With r2SCAN, we obtain for La₃Rh₇P₄ (C2/m) a unscreened plasma energy of free electrons of 2.33 eV, a least unscreened plasma energy over polarisations of 2.24 eV, a lowest plasmon of 15.59 eV, a sunlight absorbed by an opaque piece of 48 %, a daylight through a 10 nm film of 25 % and a width of hyperbolic range of 0.00 eV.

With r2SCAN, we obtain for Ni₅Al₂Ge (I4/mmm) a unscreened plasma energy of free electrons of 4.23 eV, a least unscreened plasma energy over polarisations of 4.14 eV, a lowest plasmon of 18.45 eV, a plasmonic quality −ε1/ε2 at 633 nm of 0.41, a sunlight absorbed by an opaque piece of 38 % and a daylight through a 10 nm film of 29 %.